Calculated properties

- NaGaAs (C2/m): TASK computed smallest direct gap 1.468 eV
- ordered Cd0.25Zn0.75Se0.5Te0.5(11-20) surface (R3m), 8.4 Å film: HSE06 computed smallest direct gap 2.478 eV
- ordered ZrS1.5Se0.5 (C2/m), atomically thin sheet, 1 layer: r²SCAN+D3(BJ) computed smallest direct gap 1.262 eV
- AgZnVO4, (100)-cut slab, about 8 Å thick, with S for the outermost O: LDA computed smallest direct gap 1.596 eV